formula; symmetry; functional; result
Sc3RhAu2; P4/mmm; r2SCAN; "field gradient Vzz (Au) -2.99 ×10²¹ V/m²; field gradient's asymmetry (Au) 0.00; quadrupole coupling size (Au) 39.6 MHz; highest NQR line (Au) 19.8 MHz"
monoclinic InLa4Mg; C2/m, #12; r2SCAN; "field gradient Vzz (Mg) 1.18 ×10²¹ V/m²; field gradient's asymmetry (Mg) 0.85; quadrupole coupling size (Mg) 5.70 MHz; highest NQR line (Mg) 1.54 MHz; field gradient Vzz (In) 6.57 ×10²¹ V/m²; field gradient's asymmetry (In) 0.82"
tetragonal AuCu6Pd; P4/mmm, #123; r2SCAN; "field gradient Vzz (Au) -1.67 ×10²¹ V/m²; field gradient's asymmetry (Au) 0.00; quadrupole coupling size (Au) 22.1 MHz; highest NQR line (Au) 11.1 MHz"
orthorhombic CeHPt; Cmcm, #63; r2SCAN; "field gradient Vzz (Pt) 30.3 ×10²¹ V/m²; field gradient's asymmetry (Pt) 0.32; field gradient's asymmetry (H) 0.26"